Computed values

According to DFT (PBEsol), Ba2SrO3 (Immm, #71) (remark: without LO-TO splitting) has a highest Γ-point phonon frequency of 323 cm⁻¹. At the DFT (PBEsol) level, Sr3Al2O6 (I4/mmm, #139) (remark: without LO-TO splitting) shows a highest Γ-point phonon frequency of 719 cm⁻¹. According to SCAN+rVV10, BeMg3Te4 (Cm) (-0.5% uniaxial strain along [010]) has an energy difference ΔE with respect to the unstrained lattice of 0.117 meV atom⁻¹ and a longitudinal stress in uniaxial tension (+) or compression (−) of -0.238 GPa. At the r²SCAN+D3(BJ)-ATM level, BaTiAs2O8 (C2/m, #12) shows an εs of 16.0.